Calculated properties

Formula & System & Theory & Remark & Result \\
\hline
amorphous-phase Ga$_2$O$_3$ & Ga atom (with a share of the trapped electrons; neighbours O at 1.88, 1.90 and 1.94 Å; nearest metal Ga at 2.37 Å; 1.02 Å from the defect) at an O vacancy with one H 3.0 Å away (charge -1; as H on metal; the missing O was bonded to 3 Ga; the metals nearest to the vacant site are Ga at 1.0 Å, Ga at 1.8 Å, Ga at 2.5 Å, Ga at 3.0 Å and Ga at 3.2 Å) & r2SCAN & not checked against measurements; a learned potential made the glass; metals trap two of the electrons; includes a lasting rearrangement of the glass; without the cell's charged background, about 0.2 eV higher per unit of positive charge; with the core hole its sign may differ & initial-state Ga 1s binding energy relative to the average for gallium in the defect-free film -0.07 eV; initial-state contribution to the Ga 1s binding energy shift, referenced to the same atom with no defect present -0.21 eV \\
α-cristobalite SiO$_2$(101) with 4.9 F atoms per nm² & ligand transfer F* + AlH(CH3)2 → H* + AlF(CH3)2, which hands H to a top Si atom (originally bonded to 3 O and 1 F), cell area 1.63 nm² & r2SCAN+rVV10 & - & zero-point correction to the activation barrier from the adsorbed state 0.01 eV; zero-point contribution to the energy of the transition state above the separated reactants 0.06 eV; ΔZPE of adsorption before reaction 0.04 eV; change in zero-point energy from the separated reactants to the separated products 0.05 eV \\
interstitial H near the interface of SiO2 on relaxed Si0.25Ge0.75(001) & depth 1.8 Å in Si$_{0.25}$Ge$_{0.75}$ from interface 2, 1 Ge + 1 Si neighbours for q = +1, 1 Si for q = -1 & TASK & one site in one model; one charge is only metastable; the same calculation in HSE06 missed its lab check & E$_t$ − E$_v$ (+1/-1), Si$_{0.25}$Ge$_{0.75}$ -0.02 eV; E$_t$ − E$_v$ (0/-1), Si$_{0.25}$Ge$_{0.75}$ -0.04 eV \\
decomposition of surface-bound AlH(CH$_3$) to surface-bound AlH and CH$_3$ on aluminum-terminated NiAl(100) & - & rev-vdW-DF2 & - & transition-state Al–C bond length for the bond being broken 3.27 Å; magnitude of the TS imaginary frequency with the slab atoms held fixed 64 cm⁻¹; change in forward activation energy on including zero-point energy -0.05 eV \\
Si(001)-(2×1):H surface (termination intact outside the sites involved) & band of the wag of BH2 bonded to Ge and Si (mixed with the bend of SiH bonded to B and two Si; one mode per cell) at the reacting site after the step BH3(g) → BH2* + H* (at the two atoms of one dimer (bare Si and bare Ge)), simulation cell of 2.4 nm² & rev-vdW-DF2 & not checked against measurements; other bonds also changed, which the equation doesn't show; the product may have lower forms & infrared intensity per cell for polarization perpendicular to the surface 3.0 km/mol \\
HfO$_2$($\bar{1}$11) (monoclinic, hydroxylated, 2.3 terminal OH nm⁻² + 2.3 bridging OH nm⁻²) & surface O atom (bonded to H and Hf, and to Zn of the adsorbate; 0.2 Å above the adsorbate-free surface's top heavy atom) beside the adsorbed product of the step O-ZnEt* + H2O → O-Zn(OH)* + C2H6 (earlier: ZnEt2 binds at O-H and loses Et as C2H6), surface coverage 0.76 nm⁻² & r2SCAN on r2SCAN+rVV10 geometries & the product may have lower forms & ground-state Bader charge of O -1.31 e; atoms-in-molecules (AIM) charge on O with the core vacancy present and its charge counted -0.85 e \\
B1 MgO & defect pair of a Na dopant on a Mg site and a Ti dopant on a Mg site, charge -1, spin 1, about C2v symmetry, nucleus: O with 6 Mg at 2.08 to 2.13 Å, 4.72 Å from the atom with the most spin, mean of 4 alike & HSE06 & - & ¹⁷O A-tensor eigenvalue of smallest magnitude -0.16 MHz; intermediate-magnitude principal value of the ¹⁷O hyperfine tensor -0.17 MHz; ¹⁷O principal hyperfine coupling constant (largest in magnitude) -0.53 MHz; core-polarization contribution to the ¹⁷O isotropic hyperfine coupling constant 0.01 MHz \\
a-InGaZnO (In:Ga:Zn = 3:2:1) & Zn atom (bonded to 4 O at 1.88 to 2.19 Å), melt-quench model no. 7, without defects & r2SCAN with semicore states & such values missed their lab check; a learned potential made the glass & electric quadrupole interaction constant C_Q(⁶⁷Zn) 32.1 MHz \\
reaction W((CH3)3CN)2(N(CH3)2)2(g) + CH3OH(g) → W(s) + HN(CH3)2(g) + CH3NCH2(g) + 2 CH3CN(g) + CO(g) + 4 CH4(g) & - & r2SCAN+rVV10//rev-vdW-DF2 & this method missed its lab check, putting depositions too far uphill & electronic energy of reaction 3.46 eV; free energy change of the reaction at 200 °C, 1 bar of each gas -2.17 eV; free energy change of the reaction at 300 °C, 1 bar of each gas -3.22 eV; free energy change of the reaction at 400 °C, 1 bar of each gas -4.25 eV \\
gaseous ZrF2Cl2 & name: dichlorodifluorozirconium & G0W0@ωB97X-D3(BJ)//ωB97X-D3(BJ) & not checked against measurements & binding energy of occupied level 1, counted from the highest, with levels of like energy grouped 12.4 eV; binding energy of occupied level 2, counted from the highest, with levels of like energy grouped 12.7 eV; binding energy of occupied level 3, counted from the highest, with levels of like energy grouped 13.0 eV; binding energy of occupied level 4, counted from the highest, with levels of like energy grouped 13.5 eV; binding energy of occupied level 5, counted from the highest, with levels of like energy grouped 13.8 eV; binding energy of occupied level 6, counted from the highest, with levels of like energy grouped 15.4 eV \\
gaseous MnCp(C2H4)(CO)2 & name: dicarbonyl(cyclopentadienyl)(ethylene)manganese & G0W0@ωB97X-D3(BJ)//ωB97X-D3(BJ) & not checked against measurements & binding energy of occupied level 7, counted from the highest, with levels of like energy grouped 13.5 eV; binding energy of occupied level 8, counted from the highest, with levels of like energy grouped 13.9 eV; binding energy of occupied level 9, counted from the highest, with levels of like energy grouped 14.2 eV; binding energy of occupied level 10, counted from the highest, with levels of like energy grouped 14.3 eV; binding energy of occupied level 11, counted from the highest, with levels of like energy grouped 15.0 eV; binding energy of occupied level 12, counted from the highest, with levels of like energy grouped 15.1 eV \\
single adatom of Cr at a step of type A (square microfacet) on Al(111) & - & transition-state theory on RPBE with r2SCAN+rVV10's prefactor & the same calculation in r2SCAN+rVV10 missed its lab check on barriers & hopping rate per path along the step edge, at its foot, at 25 °C 2.5e+06 s⁻¹; hopping rate per path along the step edge, at its foot, at 100 °C 4.4e+07 s⁻¹; hopping rate per path along the step edge, at its foot, at 250 °C 1.2e+09 s⁻¹; hopping rate per path along the step edge, at its foot, at 400 °C 7.2e+09 s⁻¹ \\